First-principles data

Q: What does harmonic transition-state theory on rev-vdW-DF2 give for COOH(a) → CO(a) + OH(a) on the cobalt (0001) surface (remark: this method missed its lab check on barriers; the saddle is mainly another motion than the bond's breaking)?
A: The log10 of the forward rate constant in s⁻¹ (200 °C) is 9.4, the log10 of the forward rate constant in s⁻¹ (300 °C) is 10.1, the log10 of the forward rate constant in s⁻¹ (400 °C) is 10.5 and the log10 of the backward rate constant in s⁻¹ (300 °C, per site at unit coverages) is -0.1.